Simulation summary

| Crystal | Space group | System | Method | Remark | Result |
|---|---|---|---|---|---|
| Y2ScGa9 | P4/mmm, No. 123 | - | r²SCAN | - | electronic density of states near the Fermi level (within about 0.4 eV) 0.362 states/eV per atom |
| TaV2Mn3 | P4/mmm, No. 123 | - | MACE-MPA-0 (machine-learned potential) | - | heat of formation -0.3 eV atom⁻¹ |
| ReTe2 | - | neutral Te vacancy (site 3 of 4) in a sheet, 36-atom cell, Te-rich | PBEsol | - | formation energy 2.5 eV |
| Mg2LaZn2Sn2 (11-20) | R-3m, No. 166 | thickness t = 7.0 Å | MACE-MPA-0 (machine-learned potential) | - | γ_surf 0.6 J/m2 |
| Sc3NiAl3Si2 | - | (10-10) film, about 11 Å thick (on the ordered crystal's own axes), with Y for the outermost Sc | HSE06 | - | theoretical energy band gap 0.0 eV |
| UNCl | P4/nmm | La substituting for U, 1 in 8 | PBEsol | - | length of lattice vector a 3.833 Å; c lattice constant 7.038 Å; doped-site bond distance d_avg, averaged over the 4 nearest neighbours 2.450 Å; relative change in mean atomic volume 1.947 % |
| Pb4Se3 | C2/m, No. 12 | - | HISS | - | theoretical energy band gap 0.0 eV |
| Sr6CuAg5Zn6 | P-62m | - | HSE06 | doubtful: it includes the strain energy of another functional's geometry | heat of formation -0.2 eV atom⁻¹ |
| SrVNiAs2 | I-4m2, No. 119 | - | r2SCAN+rVV10 | - | electronic density of states near the Fermi level (within about 0.4 eV) 0.485 states/eV per atom; spin polarisation near the Fermi level 40.34 %; maximum local spin moment 1.543 Bohr magnetons |
| Ca2Pd2Ge (100) | C2/c, No. 15 | thickness t = 9.4 Å | HSE06 | - | electronic density of states near the Fermi level (within about 0.2 eV) 0.360 states/eV per atom |
| Th3P4-type Pa3As4 | - | neutral As_i, 28-atom simulation cell | HSE06 | - | electronic density of states near the Fermi level (within about 0.4 eV) 0.847 states/eV per atom |
| A-type lanthanum(III) oxide | - | vanadium-on-La substitution, substituted fraction x = 1/18 | HSE06 | - | substitution energy 2.7 eV |
| Hf3Ti2Ge3 | P63/mcm, No. 193 | Bi_Ge, substituted fraction x = 1/12 | r2SCAN+D3(BJ) | - | electronic density of states near the Fermi level (within about 0.4 eV) 0.533 states/eV per atom |
| Pd7Cu | Fm-3m, No. 225 | Co_Cu, substituted fraction x = 1/4 | PBEsol | doubtful | electronic density of states near the Fermi level (within about 0.4 eV) 1.407 states/eV per atom; total spin moment m_s of the cell 7.71 Bohr magnetons |
| V3Ag2SbS6 | P-62m | neutral Sb-on-Ag antisite, 36-atom cell | optB88-vdW | - | electronic density of states near the Fermi level (within about 0.4 eV) 0.422 states/eV per atom |
| W3Mo3Ni2 | P4mm, No. 99 | neutral W_Ni (next to 4 Mo and 8 W), 32-atom simulation cell | r²SCAN | - | mean radial displacement of the defect's first coordination shell (positive outward) 0.072 Å; largest displacement of a host atom 0.082 Å |